First-principles data

Calculations on the reaction MoO2(acac)2(g) + 4/3 BH3(g) → Mo(s) + 4/3 BH2OC(CH3)(CHC(CH3)(O))(g) + 10/3 CO(g) + 3 H2(g) (acac: acetylacetonate) with ωB97M(2) with measured sublimation enthalpies (remark: the same calculation in ωB97M-V missed its lab check) yield a change in enthalpy on reaction, ΔH, at 298 K of 1.61 eV.